[mBEEF] Y6C2NTe3, (010) slab, thickness ≈ 11 Å, indexed as {11-20} in the underlying hexagonal cell, Se substituted for the outermost Te: workfunction = 3.1 eV
[r²SCAN] Ti6In2N, (111) slab, about 10 Å thick, orientation given in the ordered crystal's axes, with iron in place of the outermost indium (remark: doubtful): workfunction = 4.2 eV
[mBEEF] MoCoGa(110) slab (F-43m), slab thickness = 5.9 Å: workfunction = 4.4 eV
[BEEF-vdW] UPt(001) slab (Cmcm), slab thickness = 6.0 Å (remark: doubtful): workfunction = 3.8 eV
[optB86b-vdW] Hf6ZnSn2(10-10) slab (P-62m), slab thickness = 19.8 Å: workfunction = 4.2 eV
[GGA-PBEsol] V7Co6(10-11) slab (R-3m), slab thickness = 11.9 Å: workfunction = 4.4 eV
[GGA-PBEsol] In3AsS2(100) slab (Immm), slab thickness = 7.9 Å (remark: doubtful): workfunction = 4.6 eV
[HSE] Co3Ni2Si5(110) slab (P4/mmm), slab thickness = 3.9 Å (remark: doubtful): workfunction = 5.1 eV
[GAM] FeCo4Ni3(11-20) slab (R3m), slab thickness = 3.7 Å: workfunction = 4.2 eV
[r2SCAN+D3(BJ)] Hf2ZnC(11-20) slab (R-3m), slab thickness = 6.5 Å: workfunction = 3.3 eV
[GGA-PBEsol] CoCu2Al, (11-20) slab, with a thickness of about 8 Å: workfunction = 4.3 eV
[GGA-PBEsol] SrPd2Sb2(100) slab (P4/nmm), slab thickness = 13.9 Å: workfunction = 4.1 eV
[GGA-PBEsol] PtPd2Cu(010) slab (Cmcm), slab thickness = 7.7 Å: workfunction = 5.3 eV
[HSE] LaPtPdAl2(100) slab (P4/nmm), slab thickness = 4.4 Å: workfunction = 2.9 eV
[r²SCAN] AuZnGe(110) slab (F-43m), slab thickness = 10.7 Å: workfunction = 4.7 eV
[HSE03] kotulskite (PdTe) (P63/mmc), (10-10) surface, 7.2 Å film: workfunction = 4.9 eV
[HSE] La3Pt2Ge4 (C2/m), (010) surface, 6.5 Å film: workfunction = 3.8 eV
[LDA] MoRuAl4(100) slab (Cmmm), slab thickness = 6.8 Å: workfunction = 4.6 eV
[GGA-PBEsol] YAg2Al(110) slab (Fm-3m), slab thickness = 11.9 Å: workfunction = 3.6 eV
[GGA-PBEsol] ScW(001) slab (P4/nmm), slab thickness = 22.5 Å: workfunction = 3.1 eV
[GGA-PBEsol] Fe3AlGe, (10-11) slab, with a thickness of about 8 Å, orientation given in the ordered crystal's own axes: workfunction = 4.5 eV
[HSE] Pd4Al(001) slab (P213), slab thickness = 9.9 Å: workfunction = 4.5 eV
[GGA-PBEsol] TaW4(100) slab (I4/m), slab thickness = 14.2 Å: workfunction = 4.5 eV
[LDA] MgZnBi (C2/m), atomically thin sheet, 2-layer stack: workfunction = 4.2 eV